With rev-vdW-DF2, we obtain for the reaction Ir(hfac)(CO)2(g) + 3/4 AlH3(N(CH3)3)(g) → Ir(s) + 3/4 AlH2(hfac)(g) + 1/2 CF3CHO(g) + 3/4 N(CH3)3(g) + 1/8 C2H4(g) + 2 CO(g) (hfac: hexafluoroacetylacetonate) (remark: this method missed its lab check, putting depositions too far uphill) a ΔE_elec of reaction of 0.63 eV, a ΔG_rxn (200 °C, each gas at 1 bar) of -1.27 eV, a ΔG_rxn (300 °C, each gas at 1 bar) of -1.64 eV and a ΔG_rxn (400 °C, each gas at 1 bar) of -2.00 eV.

With RPBE//rev-vdW-DF2, we obtain for the reaction Ni(iPr-amd)2(g) + 3 Al(N(CH3)2)3(g) → NiAl3(s) + HiPr-amd(g) + CH3CHCH2(g) + 9 CH3NCH2(g) + CH3CCH(g) + CH3CN(g) + 9/2 H2(g) + NH3(g) (HiPr-amd: N,N'-diisopropylacetamidine, iPr-amd: N,N'-diisopropylacetamidinate) (remark: this method missed its lab check, putting depositions too far uphill) a ΔE_elec of reaction of 10.12 eV, a ΔG_rxn (200 °C, each gas at 1 bar) of -2.70 eV, a ΔG_rxn (300 °C, each gas at 1 bar) of -4.97 eV and a ΔG_rxn (400 °C, each gas at 1 bar) of -7.25 eV.

Calculations on the reaction MoH2Cp2(g) + 5 O2(g) → Mo(s) + 10 CO(g) + 6 H2(g) with optB88-vdW//rev-vdW-DF2 (remark: this method missed its lab check, putting depositions too far uphill) yield a ΔE_elec of reaction of -9.31 eV, a ΔG_rxn (200 °C, each gas at 1 bar) of -17.70 eV, a ΔG_rxn (300 °C, each gas at 1 bar) of -19.17 eV and a ΔG_rxn (400 °C, each gas at 1 bar) of -20.64 eV.

Calculations on the reaction Ni(iPr-dad)2(g) + 10 CH3CH(CH3)OH(g) → Ni(s) + 10 CH3C(CH3)O(g) + 4 HCN(g) + 12 CH4(g) (iPr-dad: 1,4-diisopropyl-1,4-diazabutadiene) with rev-vdW-DF2 (remark: this method missed its lab check, putting depositions too far uphill) yield a ΔE_elec of reaction of 4.43 eV, a ΔG_rxn (200 °C, each gas at 1 bar) of -9.06 eV, a ΔG_rxn (300 °C, each gas at 1 bar) of -11.50 eV and a ΔG_rxn (400 °C, each gas at 1 bar) of -13.92 eV.

Calculations on the reaction Ni(Me-amd)2(g) + Al(CH3)3(g) → NiAl(s) + CH3NC(CH3)NCH2(g) + CH3CHNCH3(g) + 3/2 C2H4(g) + HCN(g) + 5/2 H2(g) (Me-amd: N,N'-dimethylacetamidinate) with RPBE//rev-vdW-DF2 (remark: this method missed its lab check, putting depositions too far uphill) yield a ΔE_elec of reaction of 1.96 eV, a ΔG_rxn (200 °C, each gas at 1 bar) of -1.72 eV, a ΔG_rxn (300 °C, each gas at 1 bar) of -2.35 eV and a ΔG_rxn (400 °C, each gas at 1 bar) of -2.99 eV.

With rev-vdW-DF2, we obtain for the reaction Cu(hfac)(cod)(g) + 21/4 N2O(g) → Cu(s) + cod(g) + 5/4 CF4(g) + 7/2 CO2(g) + 1/4 CO(g) + 21/4 N2(g) + HF(g) (cod: 1,5-cyclooctadiene, hfac: hexafluoroacetylacetonate) (remark: this method missed its lab check, putting depositions too far uphill) a ΔE_elec of reaction of -13.18 eV, a ΔG_rxn (200 °C, each gas at 1 bar) of -17.87 eV, a ΔG_rxn (300 °C, each gas at 1 bar) of -18.76 eV and a ΔG_rxn (400 °C, each gas at 1 bar) of -19.65 eV.

With optB88-vdW//rev-vdW-DF2, we obtain for the reaction CoH(PF3)4(g) + 4 N2O(g) → Co(s) + 4 POF3(g) + 1/2 H2(g) + 4 N2(g) (remark: this method missed its lab check, putting depositions too far uphill) a ΔE_elec of reaction of -10.46 eV, a ΔG_rxn (200 °C, each gas at 1 bar) of -13.05 eV, a ΔG_rxn (300 °C, each gas at 1 bar) of -13.53 eV and a ΔG_rxn (400 °C, each gas at 1 bar) of -14.01 eV.

With RPBE//rev-vdW-DF2, we obtain for the reaction 13/2 [Al(N(CH3)2)3]2(g) + 12 Ti(CH3)Cl3(g) → Ti3Al(s) + 12 Al(N(CH3)2)2(CH3)(g) + 9 TiCl4(g) + 15 CH3NCH2(g) + 15/2 H2(g) (remark: this method missed its lab check, putting depositions too far uphill) a ΔE_elec of reaction of 21.17 eV, a ΔG_rxn (200 °C, each gas at 1 bar) of -1.41 eV, a ΔG_rxn (300 °C, each gas at 1 bar) of -5.51 eV and a ΔG_rxn (400 °C, each gas at 1 bar) of -9.59 eV.

With r²SCAN+rVV10//rev-vdW-DF2, we obtain for the reaction Ru(acac)3(g) + 27/10 SiH4(g) → Ru(s) + 27/10 SiH3OC(CH3)(CHC(CH3)(O))(g) + 3/10 CO2(g) + 6/5 CH4(g) (acac: acetylacetonate) (remark: this method missed its lab check, putting depositions too far uphill) a ΔE_elec of reaction of -2.47 eV, a ΔG_rxn (200 °C, each gas at 1 bar) of -2.90 eV, a ΔG_rxn (300 °C, each gas at 1 bar) of -3.03 eV and a ΔG_rxn (400 °C, each gas at 1 bar) of -3.16 eV.

Calculations on the reaction Ti(C6H6)2(g) + 4 SiH2I2(g) → TiSi2(s) + 2 C6H6(g) + 2 SiHI3(g) + 2 H2(g) + 2 HI(g) with RPBE//rev-vdW-DF2 (remark: this method missed its lab check, putting depositions too far uphill) yield a ΔE_elec of reaction of -0.72 eV, a ΔG_rxn (200 °C, each gas at 1 bar) of -2.38 eV, a ΔG_rxn (300 °C, each gas at 1 bar) of -2.69 eV and a ΔG_rxn (400 °C, each gas at 1 bar) of -3.02 eV.

With optB88-vdW//rev-vdW-DF2, we obtain for the reaction WO2Cl2(g) + H2O(g) → W(s) + 3/2 O2(g) + 2 HCl(g) (remark: this method missed its lab check, putting depositions too far uphill) a ΔE_elec of reaction of 8.30 eV, a ΔG_rxn (200 °C, each gas at 1 bar) of 7.22 eV, a ΔG_rxn (300 °C, each gas at 1 bar) of 7.03 eV and a ΔG_rxn (400 °C, each gas at 1 bar) of 6.85 eV.

With RPBE//rev-vdW-DF2, we obtain for the net deposition reaction 5 Mo(N(CH3)2)4(gas) + 3 SiH3CH3(gas) = Mo5Si3(solid) + 20 CH3NCH2(gas) + 13 H2(gas) + 3 CH4(gas) (remark: this method missed its lab check, putting depositions too far uphill) a ΔE_elec of reaction of 7.66 eV, a ΔG_rxn (200 °C, each gas at 1 bar) of -14.50 eV, a ΔG_rxn (300 °C, each gas at 1 bar) of -18.43 eV and a ΔG_rxn (400 °C, each gas at 1 bar) of -22.37 eV.

With rev-vdW-DF2, we obtain for the reaction Rh(hfac)(CO)2(g) + 5/4 HCHO(g) → Rh(s) + 2 CF3CHO(g) + 1/2 C2H2(g) + 13/4 CO(g) + 1/4 H2(g) (hfac: hexafluoroacetylacetonate) (remark: this method missed its lab check, putting depositions too far uphill) a ΔE_elec of reaction of 3.78 eV, a ΔG_rxn (200 °C, each gas at 1 bar) of 0.54 eV, a ΔG_rxn (300 °C, each gas at 1 bar) of -0.07 eV and a ΔG_rxn (400 °C, each gas at 1 bar) of -0.67 eV.

Calculations on the reaction Mo(N(CH3)2)4(g) + 5/2 N2H4(g) → MoN(s) + 8 HCN(g) + 13 H2(g) with r²SCAN+rVV10//rev-vdW-DF2 (remark: this method missed its lab check, putting depositions too far uphill) yield a ΔE_elec of reaction of 13.14 eV, a ΔG_rxn (200 °C, each gas at 1 bar) of -1.43 eV, a ΔG_rxn (300 °C, each gas at 1 bar) of -3.78 eV and a ΔG_rxn (400 °C, each gas at 1 bar) of -6.16 eV.

With RPBE//rev-vdW-DF2, we obtain for the reaction Pt(MeCp)(CH3)3(g) + 26 H2O2(g) → Pt(s) + 9 CO2(g) + 34 H2O(g) (remark: this method missed its lab check, putting depositions too far uphill) a ΔE_elec of reaction of -83.35 eV, a ΔG_rxn (200 °C, each gas at 1 bar) of -93.93 eV, a ΔG_rxn (300 °C, each gas at 1 bar) of -96.03 eV and a ΔG_rxn (400 °C, each gas at 1 bar) of -98.07 eV.

Calculations on the reaction 3 Ni(iPr-amd)2(g) + AlCl3(g) + 3/2 H2(g) → Ni3Al(s) + 3 HiPr-amd(g) + 3 CH3CHCH2(g) + 3 CH3CCH(g) + 3 CH3CN(g) + 3 HCl(g) + 3 NH3(g) (HiPr-amd: N,N'-diisopropylacetamidine, iPr-amd: N,N'-diisopropylacetamidinate) with rev-vdW-DF2 (remark: this method missed its lab check, putting depositions too far uphill) yield a ΔE_elec of reaction of 9.57 eV, a ΔG_rxn (200 °C, each gas at 1 bar) of -1.87 eV, a ΔG_rxn (300 °C, each gas at 1 bar) of -4.05 eV and a ΔG_rxn (400 °C, each gas at 1 bar) of -6.20 eV.

With optB88-vdW//rev-vdW-DF2, we obtain for the reaction Hf(CH3O)(MeCp)2(CH3)(g) + 1/2 Si2H6(g) → HfSi(s) + 2 cyclo[C(CH2)CHCHCHCH](g) + HCHO(g) + 5/2 H2(g) + CH4(g) (remark: this method missed its lab check, putting depositions too far uphill) a ΔE_elec of reaction of 5.07 eV, a ΔG_rxn (200 °C, each gas at 1 bar) of 1.39 eV, a ΔG_rxn (300 °C, each gas at 1 bar) of 0.74 eV and a ΔG_rxn (400 °C, each gas at 1 bar) of 0.08 eV.

With RPBE//rev-vdW-DF2, we obtain for the reaction Ni(CH2CHCH2)Cp(g) + 4 SiH2I2(g) → NiSi2(s) + CpH(g) + 2 SiI4(g) + 3/2 C2H2(g) + 9/2 H2(g) (remark: this method missed its lab check, putting depositions too far uphill) a ΔE_elec of reaction of 1.98 eV, a ΔG_rxn (200 °C, each gas at 1 bar) of -0.41 eV, a ΔG_rxn (300 °C, each gas at 1 bar) of -0.83 eV and a ΔG_rxn (400 °C, each gas at 1 bar) of -1.26 eV.

Calculations on the reaction 3 Ni(s) + Al(CH3)3(g) → Ni3Al(s) + 3/4 C(s) + 9/4 CH4(g) with optB88-vdW//rev-vdW-DF2 (remark: this method missed its lab check, putting depositions too far uphill) yield a ΔE_elec of reaction of -2.85 eV, a ΔG_rxn (200 °C, each gas at 1 bar) of -3.18 eV, a ΔG_rxn (300 °C, each gas at 1 bar) of -3.26 eV and a ΔG_rxn (400 °C, each gas at 1 bar) of -3.32 eV.

Calculations on the reaction Mo(C6H6)2(g) + 8 SiHCl3(g) → MoSi2(s) + 2 C6H6(g) + 6 SiCl4(g) + 4 H2(g) with RPBE//rev-vdW-DF2 (remark: this method missed its lab check, putting depositions too far uphill) yield a ΔE_elec of reaction of -2.60 eV, a ΔG_rxn (200 °C, each gas at 1 bar) of -3.89 eV, a ΔG_rxn (300 °C, each gas at 1 bar) of -4.13 eV and a ΔG_rxn (400 °C, each gas at 1 bar) of -4.37 eV.

Calculations on the reaction Co(CH2CHCH2)(CO)3(g) + 2 SiH3N(CH3)2(g) → CoSi2(s) + 5/2 C2H2(g) + 2 HCN(g) + 3 CO(g) + 8 H2(g) with RPBE//rev-vdW-DF2 (remark: this method missed its lab check, putting depositions too far uphill) yield a ΔE_elec of reaction of 10.76 eV, a ΔG_rxn (200 °C, each gas at 1 bar) of 1.24 eV, a ΔG_rxn (300 °C, each gas at 1 bar) of -0.40 eV and a ΔG_rxn (400 °C, each gas at 1 bar) of -2.05 eV.

With r²SCAN+rVV10//rev-vdW-DF2, we obtain for the reaction 1/2 [ScCl3]2(g) + 5/2 SiH3CH3(g) → ScSi(s) + 3/2 SiCl2(g) + 5/2 H2(g) + 5/2 CH4(g) (remark: this method missed its lab check, putting depositions too far uphill) a ΔE_elec of reaction of 3.11 eV, a ΔG_rxn (200 °C, each gas at 1 bar) of 1.21 eV, a ΔG_rxn (300 °C, each gas at 1 bar) of 0.82 eV and a ΔG_rxn (400 °C, each gas at 1 bar) of 0.44 eV.

Calculations on the reaction 2 Co(iPr-dad)2(g) + SiHCl3(g) → Co2Si(s) + 21/2 C2H4(g) + 8 HCN(g) + 3 CH4(g) + 3 HCl(g) (iPr-dad: 1,4-diisopropyl-1,4-diazabutadiene) with r²SCAN+rVV10//rev-vdW-DF2 (remark: this method missed its lab check, putting depositions too far uphill) yield a ΔE_elec of reaction of 21.75 eV, a ΔG_rxn (200 °C, each gas at 1 bar) of 3.30 eV, a ΔG_rxn (300 °C, each gas at 1 bar) of -0.11 eV and a ΔG_rxn (400 °C, each gas at 1 bar) of -3.50 eV.

With rev-vdW-DF2, we obtain for the reaction 4 Al(CH3CH(CH2)CH3)3(g) + 9/2 [Cu(Me-amd)]2(g) → Cu9Al4(s) + 9 HMe-amd(g) + 12 CH3C(CH2)CH3(g) + 3/2 H2(g) (HMe-amd: N,N'-dimethylacetamidine, Me-amd: N,N'-dimethylacetamidinate) (remark: this method missed its lab check, putting depositions too far uphill) a ΔE_elec of reaction of -0.70 eV, a ΔG_rxn (200 °C, each gas at 1 bar) of -12.86 eV, a ΔG_rxn (300 °C, each gas at 1 bar) of -15.20 eV and a ΔG_rxn (400 °C, each gas at 1 bar) of -17.53 eV.